| Formula | System | Functional | Remark | Energy relative to the polar o-phase (Pca2_1) [meV per formula unit] |
|---|---|---|---|---|
| tetragonal (P42/nmc) HfO2:Dy with Dy at a cation-site fraction of 12.5% and compensating V_O at an O-site fraction of 3.12% | fully relaxed, single Hf28Dy4O62 SQS | HSE06 on r2SCAN+rVV10 geometries | the same calculation in r2SCAN+rVV10 missed its lab check; the tetragonal cell is distorted, and is tetragonal only on average | -9.3 |
| antipolar orthorhombic (Pbca) Hf0.5Zr0.5O2 with Er on 12.5% of the cation sites and compensating vacancies on 3.12% of the O sites | stress-free, one quasi-random Hf14Zr14Er4O62 cell | r²SCAN | not checked against measurements | -0.7 |
| (Lu, Ta) co-doped monoclinic ZrO2 (P21/c) with 3.12% Lu and 3.12% Ta on the cation sites | fully relaxed, single Zr30LuTaO64 SQS | r2SCAN+rVV10 | not checked against measurements | -33.0 |
| antipolar o-Hf0.5Zr0.5O2 (Pbca) with 18.8% Bi cation substitution compensated by 4.69% vacancies on the O sublattice | fully relaxed, single Hf13Zr13Bi6O61 SQS | HSE06 on r2SCAN+rVV10 geometries | not checked against measurements | 13.7 |
| lanthanum and tungsten co-doped HfO2, antipolar orthorhombic phase (Pbca), at 12.5% and 6.25% of cation sites, respectively | fully relaxed, single Hf26La4W2O64 SQS | r2SCAN+rVV10 | not checked against measurements | -1.8 |
| tetragonal (P42/nmc) Hf0.5Zr0.5O2:Al with Al at a cation-site fraction of 18.8% and compensating V_O at an O-site fraction of 4.69% | fully relaxed, single Hf13Zr13Al6O61 SQS | HSE06 on r2SCAN+rVV10 geometries | the same calculation in r2SCAN+rVV10 missed its lab check; the tetragonal cell is distorted, and is tetragonal only on average | -69.9 |
| tetragonal Hf0.5Zr0.5O2 in P42/nmc with Gd at 12.5% and Ge at 6.25% of the cation sites and O vacancies at 3.12% of the O sites for charge neutrality | fully relaxed, single Hf13Zr13Gd4Ge2O62 SQS | r²SCAN | the same calculation in r2SCAN+rVV10 missed its lab check | -34.4 |
| Lu,Nb:Hf0.5Zr0.5O2, orthorhombic Pbcn, 12.5% Lu + 12.5% Nb on cation sites | fully relaxed, single Hf12Zr12Lu4Nb4O64 SQS | r2SCAN+rVV10 | not checked against measurements | 68.3 |
| t-phase HfO2 (P42/nmc) doped with 12.5% La (cation-site basis) and 6.25% F (anion-site basis) | fully relaxed, single Hf28La4O60F4 SQS | LDA | the same calculation in r2SCAN+rVV10 missed its lab check; the tetragonal cell is distorted, and is tetragonal only on average | 6.1 |
| tantalum and nitrogen co-doped monoclinic HfO2 (P21/c) with cation-site and anion-site dopant fractions of 12.5% and 6.25% respectively | fully relaxed, single Hf28Ta4O60N4 SQS | HSE06 on r2SCAN+rVV10 geometries | not checked against measurements | -84.7 |
| ZrO2 in the tetragonal P42/nmc phase with 6.25% tin substitution on the cation sublattice | fully relaxed, single Zr30Sn2O64 SQS | r²SCAN | the same calculation in r2SCAN+rVV10 missed its lab check | 27.6 |
| tetragonal Hf0.5Zr0.5O2 in P42/nmc with Al at 6.25% and Sc at 6.25% of the cation sites and O vacancies at 3.12% of the O sites for charge neutrality | fully relaxed, single Hf14Zr14Al2Sc2O62 SQS | r2SCAN+rVV10 | this method missed its lab check; a more distorted form of the stress-free polar phase is lower; the tetragonal cell is distorted, and is tetragonal only on average | -27.3 |